crystal; space group; functional; result
sodium lithium zirconium oxide (Na2Li2ZrO4); No. 12; RS-DDH; calculated band gap Eg 6.4 eV
calcium silver copper phosphide (Ca2AgCuP2); No. 187; PET-MAD-S 1.6 (machine-learned potential); "GH 43.85 GPa; VRH-averaged elastic modulus E 108.7 GPa; single-crystal elastic constant C11 160.1 GPa; single-crystal elastic constant C12 59.03 GPa; single-crystal elastic constant C13 31.37 GPa; single-crystal elastic constant C33 93.48 GPa"